Computed values

Formula  Symmetry  Theory  Excess of the least direct gap over the band gap by DD-r2SCANH [eV]
Ba3Ta2O8  R-3m  DD-r2SCANH with spin-orbit coupling  0.04
InGeTaO₆  P312  DD-r2SCANH with spin-orbit coupling  0.07
ScAlO3  R3c  DD-r2SCANH  0.17
ZrCaTeO₆  P312  DD-r2SCANH with spin-orbit coupling  0.20